DFT results

crystal	symmetry	system	theory	remark	result	experiment
cubic Nb3Ru	#225	Mo incorporated on the Nb sublattice (next to 8 Nb), on 1 of 24 sublattice sites	PET-OMat-S (machine-learned potential)	-	energy of substitution -0.09 eV	-
tetragonal Mn2Ga3	#83	-	PBEsol	-	compression modulus 129 GPa	-
triclinic SrV4O10	#2	-	PBEsol+DMFT	-	long-time d-shell moment in the paramagnet (maximum over sites) 0.900 μ_B; max. d-shell μ_inst 1.597 μ_B	-
rhombohedral Fe2O3	#167	-	HSEsol	-	largest local spin magnetic moment μ_spin 0.947 μ_B	ordered moment 4.9 μB (α, for Fe, 4.2 K)
trigonal YAgSe2	#164	(11-20) surface plane, 4.0 Å slab	mBEEF	-	calculated bandgap energy 1.93 eV	-
tetragonal ScFe4Si2	#136	neutral Si vacancy, 28-atom supercell, referenced to the pure elements	r²SCAN	doubtful: it includes the strain energy of another functional's geometry	E_f 2.17 eV	-
tetragonal Sc2ZnAl2	#127	(100) surface plane, 9.8 Å slab	PBEsol	-	surface energy 1.59 J/m^2	-
tetragonal TiIrAl2	#119	(100) surface plane, 5.8 Å slab	vdW-DF-cx	-	workfunction 4.00 eV	-
cubic CaAuAgIn	#216	neutral In vacancy, 32-atom supercell	PBEsol	-	D(E) averaged from about 0.4 eV below to about 0.4 eV above E_F 0.367 states/eV per atom	-
In5AsSb4	Imm2	-	r²SCAN	-	cell length a 4.583 Å; cell length b 22.88 Å; unit-cell parameter c 6.448 Å; density 5.579 g/cm³; ⟨d_NN⟩ 2.765 Å; shortest interatomic distance 2.660 Å	-
zinc-blende GaSb	F-43m	Ru substituting for Ga, 1 in 16	HSE06	-	calculated largest eigenvalue gap in the neighborhood of the Fermi level 0.277 eV; calculated E_LUMO − E_HOMO 0.000 eV; net spin magnetisation per cell 1 μ_B; largest local spin magnetic moment μ_spin 0.744 μ_B	undoped GaSb (zincblende, F-43m): band gap 0.67 eV (300 K)
HfTa2TiO8	Cm	P substituting for O (site 4 of 8), 1 in 24	optB88-vdW	-	D(E) averaged from about 0.4 eV below to about 0.4 eV above E_F 0.226 states/eV per atom	-
orthorhombic BeAg2GeTe4	#42	-	BEEF-vdW	-	cell volume per atom 30.3 Å³ per atom	-
ZrCuSiP	P4/nmm	neutral P-on-Si antisite, 32-atom cell	r²SCAN	doubtful	D(E) averaged from about 0.4 eV below to about 0.4 eV above E_F 0.196 states/eV per atom	-
rhombohedral Sc2Cu3Ga	#166	Cd incorporated on the Ga sublattice, on 1 of 4 sublattice sites	N12	-	energy of substitution 1.35 eV	-
monoclinic AgCuAlGaSe2Te2	#5	-	HSE06	-	cell length a 8.497 Å; cell length b 11.58 Å; unit-cell parameter c 5.975 Å; density 5.380 g/cm³; ⟨d_NN⟩ 2.511 Å; average bond length from Al to its 4 closest atoms 2.513 Å	-
TaTe2	-	Bi substituting for Ta in a sheet, 1 in 12	r²SCAN	-	cell length a 3.752 Å; distance between the outermost atomic planes 3.876 Å; average distance from the impurity site to the 6 nearest atoms 3.093 Å; relative change in area per atom 2.320 %	-
tetragonal ordered In0.75Al0.25As	#115	-	TPSS	-	calculated largest eigenvalue gap in the neighborhood of the Fermi level 0.279 eV; calculated E_LUMO − E_HOMO 0.279 eV	-
cubic Ti6ZnBi	#200	neutral antisite Zn on the Bi sublattice, 32-atom supercell	r²SCAN	-	D(E) averaged from about 0.4 eV below to about 0.4 eV above E_F 1.297 states/eV per atom	-
trigonal CsLiSnCl6	#149	-	HSE06	-	calculated direct band gap 4.584 eV	-
rhombohedral Rh3In4	#166	(0001) surface plane, 14.5 Å slab	r²SCAN	-	⟨d_NN⟩ 2.727 Å; vertical distance between the film's topmost and bottommost nuclei 12.82 Å; shortest interatomic distance 2.694 Å	-
cubic MgHfCuZn	#216	-	LDA	-	D(E) averaged from about 0.4 eV below to about 0.4 eV above E_F 0.367 states/eV per atom	-
rhombohedral Pt2NiCu5	#160	-	EAM (force field)	-	C44 40.24 GPa; Poisson's ratio (Hill) 0.364; longitudinal wave speed c_L in a polycrystal 3.989 km/s; transverse acoustic velocity v_T in polycrystalline form 1.846 km/s; Debye temperature from elastic constants 268.6 K	-
tetragonal Cd2Zn3S4Se	#119	-	PBEsol	-	Debye temperature from elastic constants 273.9 K	-
trigonal CaLaPd2As2	#164	neutral As vacancy, 24-atom supercell	PBEsol	doubtful	D(E) averaged from about 0.4 eV below to about 0.4 eV above E_F 0.360 states/eV per atom	-
orthorhombic PuBr3	#63	La incorporated on the Pu sublattice, on 1 of 6 sublattice sites	HSE06+D3(BJ)	-	net spin magnetisation per cell 25 μ_B; largest local spin magnetic moment μ_spin 4.820 μ_B	-
trigonal Sn2NiF6	#147	2D sheet, 2 layers thick	HISS	-	conduction-band effective mass 1.04 m₀	-
trigonal Nb3Si5C8	#156	-	HSE06	-	E_form 0.04 eV atom⁻¹	-
monoclinic Mg3Zn5Se4Te4	#6	neutral Te vacancy (site 2 of 4), 32-atom supercell	evGW@r²SCAN	-	calculated largest eigenvalue gap in the neighborhood of the Fermi level 2.688 eV; calculated E_LUMO − E_HOMO 2.688 eV	-
trigonal NaLiBe2P2	#164	neutral antisite Na on the Li sublattice, 54-atom supercell	PBEsol+D3(BJ)	-	calculated largest eigenvalue gap in the neighborhood of the Fermi level 1.444 eV; calculated E_LUMO − E_HOMO 1.444 eV	-
rhombohedral MgCu2Zn4	#166	(10-11) surface plane, 10.8 Å slab	WC	doubtful: the cells may differ in a second way, such as a distortion that only some of them made, so their differences needn't come from the stated change	D(E) averaged from about 0.2 eV below to about 0.2 eV above E_F 0.292 states/eV per atom	-
trigonal Ca3Cu2Ni2As4	#164	Hf incorporated on the Ca sublattice (next to 6 As and 6 Cu), on 1 of 9 sublattice sites	PBEsol	-	D(E) averaged from about 0.4 eV below to about 0.4 eV above E_F 0.420 states/eV per atom	-